Computed values

compound  space group  case  functional  result
triclinic Zn₇Be₂As₆  P1̄, No. 2  -  r2SCAN meta-GGA  modulus of rigidity 35 GPa; Young's modulus (Y) 90 GPa
CuAu-ordered Ga2AsP  P-4m2  -  r2SCAN meta-GGA  formation energy from the elements -0.48 eV/atom
tetragonal gadolinium cuprate (Gd₂CuO₄)  I4/mmm, No. 139  -  r²SCAN+U  highest magnetic moment on any atom 6.85 μ_B; saturation magnetization 0.00 T; energy by which FM order is favored over the best competing order -59 meV per magnetic atom
tetragonal ordered Sn₀.₅Ge₀.₅Se₂  P4₁22, No. 91  temperature: 900, bands: hse06, carriers: holes, doping: 19  AMSET without the carriers' screening of phonons (r²SCAN's bands fitted to HSE06's, with spin-orbit coupling)  p-type carrier mobility at 900 K computed with AMSET 3 cm²/(V s); AMSET hole mobility along the second-best axis at 900 K 3 cm²/(V s); relative contribution of polar optical phonons to hole scattering in the pure crystal at 900 K 90 %; polar optical phonon scattering rate of holes in the pure crystal at 900 K 337.4 per ps; hole drift mobility μ computed using AMSET at a carrier density of 10¹⁹ cm⁻³ and 900 K 3 cm²/(V s); electrical conductivity σ computed with AMSET for 10¹⁹ cm⁻³ hole doping at 900 K 29 S/cm